[r2SCAN shifted to the HSE06 gap] K3NaW2O8 (C2/c): principal refractive index at 589 nm (axis close to the bc-plane normal) = 1.74, b-axis refractive index at 589 nm = 1.75, index of refraction at 589 nm for light polarized 6° from the c-axis = 1.77
[r2SCAN+rVV10 shifted to the HSE06 gap] Rb6HBr3Cl2 (C2/m): n∞ = 1.59, electronic contribution to the dielectric constant = 2.52, refractive index at 589 nm = 1.61, double refraction at long wavelengths = 0.003, 589 nm birefringence = 0.003, Abbe number (νd) = 34
[r2SCAN+U shifted to the HSE06 gap] rhombohedral CoN6Na3O12 (R-3, #148): n∞ = 1.81, electronic contribution to the dielectric constant = 3.28, refractive index at 589 nm = 1.88, double refraction at long wavelengths = 0.261, 589 nm birefringence = 0.281, Abbe number (νd) = 16; vs observed: CoN6Na3O12 (phase not stated): refractive index 1.787
[r2SCAN+U] orthorhombic CeCl5Na2 (Cmcm, #63): electron DOS effective mass = 19 mₑ, effective density of states in the conduction band at 300 K = 2e+21 cm^-3, E(next same-spin CB) − E(lowest CB) = 0.00 eV, energy separation to the opposite-spin conduction band minimum = 0.84 eV, density of states effective mass of holes = 27 mₑ, hole effective density of states (Nv) at 300 K = 3.5e+21 cm^-3
[DFT (r2SCAN)] Mn5Rh (Cmmm): net magnetic moment μ = 0.5 Bohr magnetons per atom
[DFT (r2SCAN)] rhombohedral CdN3O6Tl (R3, #146): G = 14.4 GPa, elastic modulus = 38.3 GPa, transverse contraction ratio = 0.33, mass density = 4.93 g/cm³, bulk modulus under hydrostatic loading = 36.8 GPa, universal elastic anisotropy (AU) = 0.74
[r2SCAN+rVV10] triclinic C5H14Cl2N2O3Pt (P-1, #2): average electron effective mass = 17.00 mₑ
[DFT (r2SCAN)] tetragonal Fe2PdTa (P4/mmm, #123): PDOS(EF) of tantalum 5d orbitals per eV per atom of Ta = 0.24, PDOS(EF) of iron 3d orbitals per eV per atom of Fe = 0.65, PDOS(EF) of palladium 4d orbitals per eV per atom of Pd = 0.14
[DFT (r2SCAN)] tetragonal LaLi2O2PrSe2 (P4mm, #99) (remark: 4f levels left out): E_above_hull = 0.0 meV/atom, mass density = 5.33 g/cm³
[DFT (r2SCAN)] trigonal Mo3V2W4 (P-3m1, #164): volume-specific absorption cross-section σ_abs/V of a small sphere in H₂O (400–700 nm) = 10 μm²/μm³, volume-specific absorption cross-section σ_abs/V of a small sphere in H₂O (700–1350 nm) = 3.8 μm²/μm³
[DFT (r2SCAN)] monoclinic AlBLi2O4 (P2_1/c, #14): C11 = 93.7 GPa, C12 = 66.8 GPa, C13 = 66.9 GPa, C22 = 159 GPa, C23 = 58.5 GPa, C33 = 147 GPa
[r2SCAN+rVV10] monoclinic Br6HfPb (C2/m, #12): effective mass of holes in the [101] direction = 0.33 mₑ, hole effective mass at 2° from [10−1] = 1.0 mₑ, effective hole mass parallel to b = 6.7 mₑ